Computed values

## Na<sub>3</sub>As (P6<sub>3</sub>/mmc)
r2SCAN results
shear modulus: 16 GPa
elastic modulus (E): 39 GPa

## GeTaS<sub>3</sub> (Pnma)
r2SCAN results
shear modulus: 16 GPa
elastic modulus (E): 38 GPa